Calculated properties

Task: estimate the HSE06 on r2SCAN geometries result for an O atom (bonded to 2 In, 1 Ga and 1 Zn; 2.74 Å from the defect) at an O vacancy (charge 0; the missing O was bonded to 1 In, 1 Ga and 1 Zn; nearest metals Ga at 1.5 Å, Zn at 1.7 Å, In at 2.3 Å, Zn at 3.0 Å and Zn at 3.2 Å) in amorphous InGaZnO4 of low density (5.24 g/cm³) (remark: such values missed their lab check; a learned potential made the glass; the structure isn't a minimum in HSE06).
Answer: ¹⁷O quadrupolar coupling constant C_Q 4.23 MHz